First-principles data

PdSe [P42/m]
functional: DFT (r2SCAN)
E_f: -0.4 eV per atom